{"compound": "Ge₃C", "space_group": "P6̄m2, #187", "system": "neutral v_Ge (site 3 of 3), germanium-rich, 32 atoms/cell", "method": "DFT (PBE)", "remark": "doubtful: it includes the strain energy of another functional's geometry", "E_f [eV]": -0.69}
{"compound": "InGa₃O₆", "space_group": "Cm, #8", "system": "neutral v_O (site 1 of 6), 30-atom cell, μi = μi(pure element)", "method": "TPSS", "remark": "doubtful: it includes the strain energy of another functional's geometry", "E_f [eV]": 4.12}
{"compound": "α-lithium gallate", "system": "neutral Hᵢ, 28-atom cell, μi = μi(pure element)", "method": "PBE+D3(BJ)", "remark": "doubtful: it includes the strain energy of another functional's geometry", "E_f [eV]": 3.30}
{"compound": "K₄ZnPAs", "space_group": "R3m, #160", "system": "neutral v_Zn, 28-atom cell, μi = μi(pure element)", "method": "DFT (PBEsol)", "E_f [eV]": 1.59}